* hexagonal WCrSe4 [#187], Br dopant on a Se site (next to 3 W), 1/16 substitution: HSE06 (remark: doubtful: the moment doesn't fit the electron count, so bands are partly filled on this k-mesh) calculated E_gap (HOMO-LUMO) 0.000 eV, net spin magnetic moment per cell 3.5 μB, largest single-site spin moment (m_max) 2.833 μB
* Sn2GeSi3N8 [Pm], C substituting for N (site 6 of 8), 6.25% C: PBE0@PBE calculated E_gap (HOMO-LUMO) 2.812 eV, net spin magnetic moment per cell 1 μB, largest single-site spin moment (m_max) 0.249 μB
* hexagonal MoSe2 [#194], Fe dopant on a Mo site, (0001)-oriented, in-plane biaxial strain of -3%, 1 of 8 sites doped: LDA+U calculated E_gap (HOMO-LUMO) 0.056 eV
* trigonal AlGaB2P4 [#156], neutral antisite B on the P sublattice (site 2 of 4), 32-atom simulation cell: PBE (remark: doubtful) calculated E_gap (HOMO-LUMO) 0.000 eV
* monoclinic SnSi4 [#12], Ga dopant on a Si site (site 2 of 4), 1/24 substitution: PW91 calculated E_gap (HOMO-LUMO) 0.000 eV
* monoclinic TaNb2AsP2 [#8], S dopant on a P site (site 3 of 4), 1/12 substitution: revTPSS calculated E_gap (HOMO-LUMO) 0.000 eV
* tetragonal Y2Sc2InN5 [#139], C dopant on a N site (next to 1 In, 4 Sc and 1 Y), doped with 20% carbon: HSE06 (remark: doubtful: the moment doesn't fit the electron count, so bands are partly filled on this k-mesh) calculated E_gap (HOMO-LUMO) 0.000 eV, net spin magnetic moment per cell 0.750 μB, largest single-site spin moment (m_max) 0.198 μB
* CsRbPdCl6 [F-43m], neutral Cu interstitial, 36-atom cell: LDA (remark: doubtful: the moment doesn't fit the electron count, so bands are partly filled on this k-mesh) calculated E_gap (HOMO-LUMO) 0.000 eV
* trigonal MgZnO2 [#156], Cl dopant on an O site (site 1 of 8), 1/24 substitution: PBEsol calculated E_gap (HOMO-LUMO) 0.000 eV
* hexagonal Mo3TlTe3 [#176], Se dopant on a Te site, doped with 8.33% selenium: PBE calculated E_gap (HOMO-LUMO) 0.000 eV
* rhombohedral Ge3Si5 [#160], As dopant on a Si site (site 5 of 5), doped with 20% arsenic: PBE calculated E_gap (HOMO-LUMO) 0.000 eV
* monoclinic Ga5AlSb6 [#3], neutral antisite Sb on the Ga sublattice (site 1 of 3), 24-atom simulation cell: r2SCAN calculated E_gap (HOMO-LUMO) 0.000 eV
* monoclinic Ge3Si7 [#5], neutral missing Ge atom (site 2 of 2), 40-atom simulation cell: r2SCAN calculated E_gap (HOMO-LUMO) 0.000 eV
* monoclinic Ge6Si [#12]: BLYP calculated E_gap (HOMO-LUMO) 0.000 eV
* tetragonal AlGaP2 [#115], neutral missing Ga atom (site 2 of 2), 24-atom simulation cell: B3LYP calculated E_gap (HOMO-LUMO) 0.000 eV
* monoclinic Ge2Si [#6], B dopant on a Si site (site 2 of 4), 1/8 substitution: GFN1-xTB (tight binding) calculated E_gap (HOMO-LUMO) 0.000 eV
* Ag2Se [P212121]: PBEsol calculated E_gap (HOMO-LUMO) 0.000 eV
* trigonal SnCSi [#156], neutral antisite Sn on the Si sublattice (3-fold site), 24-atom simulation cell: r2SCAN calculated E_gap (HOMO-LUMO) 0.000 eV
* Se [P3121], neutral C interstitial, 27-atom cell: LDA calculated E_gap (HOMO-LUMO) 0.139 eV
* trigonal WMoS3Te [#156], neutral missing S atom (site 1 of 3), 24-atom simulation cell: PBE+D3(BJ) calculated E_gap (HOMO-LUMO) 0.000 eV
* SnGeBi4Se8, two-dimensional structure: r2SCAN calculated E_gap (HOMO-LUMO) 0.104 eV
* hexagonal WMoSe2Te2 [#187], neutral interstitial W, 24-atom simulation cell: rev-vdW-DF2 calculated E_gap (HOMO-LUMO) 0.000 eV
* trigonal InGaSe2 [#156], Sn dopant on a Ga site (site 2 of 4), doped with 25% tin: rSCAN calculated E_gap (HOMO-LUMO) 0.000 eV
* cubic Ag2O [#224]: vdW-DF-cx calculated E_gap (HOMO-LUMO) 0.000 eV
* trigonal Al2NP [#156], neutral interstitial P, biaxially strained by -2% in the (0001) plane (ordered-cell indices), supercell of 36 atoms: PW91 calculated E_gap (HOMO-LUMO) 0.000 eV
* trigonal In3GaSe3S [#156], Sb dopant on a Se site (site 2 of 3), (0001) biaxial strain ε∥ = -1.5% (ordered-cell indexing), 16.7% Sb: HSEsol calculated E_gap (HOMO-LUMO) 0.000 eV
* tetragonal InAlSb2 [#115], neutral antisite Sb on the Al sublattice, 32-atom simulation cell: PBEsol calculated E_gap (HOMO-LUMO) 0.053 eV
* trigonal Mo2SSe3 [#164], Sn dopant on a Mo site (next to 3 S and 3 Se), 1/12 substitution: HSEsol (remark: doubtful: the moment doesn't fit the electron count, so bands are partly filled on this k-mesh) calculated E_gap (HOMO-LUMO) 0.000 eV, net spin magnetic moment per cell 0.501 μB, largest single-site spin moment (m_max) 0.250 μB
* trigonal Ga4SbAs3 [#156], Ge dopant on a Ga site (site 3 of 4), 1/16 substitution: PBEsol0 calculated E_gap (HOMO-LUMO) 0.000 eV
* orthorhombic SiGe [#38], neutral missing Ge atom (next to 2 Ge and 2 Si), biaxial ε∥ = -1.2% in (100) ({110} in cubic indices), 32 atoms/cell: r2SCAN calculated E_gap (HOMO-LUMO) 0.000 eV
* β-CuAlO2, Zn dopant on a Cu site, doped with 25% zinc: RPBE calculated E_gap (HOMO-LUMO) 0.000 eV
* hexagonal BAs [#194], Si dopant on an As site, 1/24 substitution: GFN1-xTB (tight binding) calculated E_gap (HOMO-LUMO) 0.000 eV